Calculations on Au1 Li1 O4 Sr2 (space group P4/mmm) (+2% biaxial strain in the (001) plane, other dimensions held) with TASK yield a hole effective mass m_h* harmonically averaged over directions of 1.397 mₑ.